First-principles data

AlInN2 (P-4m2), +2% uniaxial strain along [100] by r2SCAN+D3(BJ) => strain energy E_s 3.603 meV atom⁻¹, uniaxial stress (+ tensile, − compressive) 4.478 GPa